Calculated properties

Compound & Case & Functional & Remark & Result \\
\hline
atomic O adsorbed on Ru(0001) precovered with 5.0 O per nm² & 1.59 nm² cell & rev-vdW-DF2 & this method missed its lab check on clean surfaces & formation energy referenced to gas-phase H2O and H2 -0.08 eV \\
CHCHC on Mo(321) & - & r2SCAN+rVV10//rev-vdW-DF2 & the same calculation in rev-vdW-DF2 missed its lab check & formation energy referenced to gas-phase CH4 and H2 2.13 eV \\
amorphous InGaZnO4 (quenching rate = 270 K/ps) containing one interstitial O2 molecule & cavity-adjacent site, triplet η¹-O2 when q = 0, terminal O not metal-coordinated, bound O at r(In–O) = 2.52 Å, E_C − E_F = 0, relative to O2(g) & DFT-r2SCAN & a learned potential made the glass; not checked against measurements, and a related check on crystals missed; without dispersion; one site in one model & formation energy in charge state 0 0.48 eV; formation energy in charge state -1 0.04 eV \\